Calculated properties

Compound  Space group  Case  Functional  Remark  Result
8H-ZnS  P63mc  +2.4% biaxial strain in the (0001) plane  Stillinger-Weber (force field)  -  energy relative to the unstrained structure 6.632 meV atom⁻¹; average of the two in-plane principal stresses (tension taken as positive) 2.324 GPa
HgZn3S2Te2  P3m1  -1% biaxial strain in the (0001) plane  Stillinger-Weber (force field)  -  energy relative to the unstrained structure 2.624 meV atom⁻¹; average of the two in-plane principal stresses (tension taken as positive) -1.717 GPa
NbMoCN  P3m1  uniaxial [1-100] strain of +1%  SevenNet-l3i5 (machine-learned potential)  -  energy relative to the unstrained structure 0.718 meV atom⁻¹; uniaxial tensile stress (negative in compression) 2.138 GPa
Ag2CuAl  P3m1  [11-20] axis strained by +1.6%, remaining dimensions unchanged  EAM (force field)  -  energy relative to the unstrained structure 1.966 meV atom⁻¹; uniaxial tensile stress (negative in compression) 2.397 GPa
Ba2STe  R-3m  -0.75% biaxial strain in the (0001) plane  PET-OMAD-S+D3(BJ) (machine-learned potential)  -  energy relative to the unstrained structure 0.702 meV atom⁻¹; average of the two in-plane principal stresses (tension taken as positive) -0.428 GPa
MnRh6Co  P-6m2  uniaxial [1-100] strain of -3.6%  MACE-MPA-0 (machine-learned potential)  -  energy relative to the unstrained structure 19.29 meV atom⁻¹; uniaxial tensile stress (negative in compression) -12.80 GPa
cubic barium titanate  Pm-3m  (001) biaxial strain, ε = +0.8%  PET-OMat-S (machine-learned potential)  -  energy relative to the unstrained structure 1.536 meV atom⁻¹; average of the two in-plane principal stresses (tension taken as positive) 2.313 GPa
ordered W0.5Mo0.5S2  P-6m2  uniaxial [11-20] strain of -1.2%  PET-OMAD-S+D3(BJ) (machine-learned potential)  -  energy relative to the unstrained structure 1.825 meV atom⁻¹; uniaxial tensile stress (negative in compression) -2.945 GPa
Mg2TiGeO6  R3  (0001) biaxial strain, ε = +0.5%  rigid-ion Morse (force field)  -  energy relative to the unstrained structure 0.687 meV atom⁻¹; average of the two in-plane principal stresses (tension taken as positive) 2.139 GPa
KNbO3  Amm2  -0.75% biaxial strain in the (100) plane  r2SCAN  doubtful: it includes the strain energy of another functional's geometry  energy relative to the unstrained structure 3.316 meV atom⁻¹
Ta3W2C5  R-3m  +3% biaxial strain parallel to (0001), zero out-of-plane strain  PBEsol  -  energy relative to the unstrained structure 46.57 meV atom⁻¹; average of the two in-plane principal stresses (tension taken as positive) 21.97 GPa
BaAg2Se2  I4/mmm  +2% biaxial strain in the (001) plane  SevenNet-0 (machine-learned potential)  -  energy relative to the unstrained structure 4.097 meV atom⁻¹; average of the two in-plane principal stresses (tension taken as positive) 1.259 GPa